First-principles data

We ran r2SCAN-D4/SMD//B3LYP-D4 on HCl-induced splitting of AlCl2(H2O)-OAl(OH)2(H2O) (Al2O3 model cluster) at its Al–O bond under aqueous conditions (with 3 extra waters treated explicitly, 1 mol L⁻¹ preassembled etchant, metal first coordinates the incoming group) (remark: this method missed its lab check; the change with temperature is unreliable; the metal has fewer neighbors than in many solids, so may react far more easily than its film; the metal may hold too few waters; ωB97M-V's barriers on metals are below measured ones; forms with a further bridge, which can be much lower, were left out) and found that its common logarithm of the transition-state theory (TST) rate per bond per second with 1 molar pre-associated etchant at 80 °C is 3.0.
We ran ωB97M-V/C-PCM//B3LYP-D4 on the aqueous cleavage of the Zr-O bond of Zr(OH)3-OZr(OH)3 (a cluster model of ZrO2) by HF2⁻ (6 further explicit waters, etchant at 1 mol/L, a path on which the metal first binds the new group) (remark: this method missed its lab check; the change with temperature is unreliable; the metal has fewer neighbors than in many solids, so may react far more easily than its film; the metal may hold too few waters; ωB97M-V's barriers on metals are below measured ones; forms with a further bridge, which can be much lower, were left out) and found that its log10 of the per-bond transition state theory rate in s⁻¹ at 80 °C in 1 M etchant is 4.7.
When the aqueous oxidation of the Si-Si bond of SiH2(SiH3)-SiH3 (a cluster model of silicon) by H2O2 with HCl (3 further explicit waters, etchant at 1 mol/L, its parts already together, one-step oxidation) is calculated with ωB97M-V/C-PCM//B3LYP-D4 (remark: this method missed its lab check; the change with temperature is unreliable), the common logarithm of the transition-state theory (TST) rate per bond per second with 1 molar pre-associated etchant at 80 °C is -9.2.
When the Sc-O bond-breaking step in wet etching of Sc2O3 (modeled by the Sc(OH)2(H2O)-OSc(OH)2(H2O) cluster) by liquid water (+3 explicit H2O, pure H2O, hydrolysis) is calculated with ωB97M-V/C-PCM//B3LYP-D4 (remark: this method missed its lab check; the change with temperature is unreliable; the metal has fewer neighbors than in many solids, so may react far more easily than its film; the metal may hold too few waters; ωB97M-V's barriers on metals are below measured ones; forms with a further bridge, which can be much lower, were left out), the log10 of the Eyring rate constant per bond (s⁻¹) in pure water at 80 °C is 6.9 and the log10 of the Eyring rate constant per bond (s⁻¹) in pure water at 160 °C is 7.8.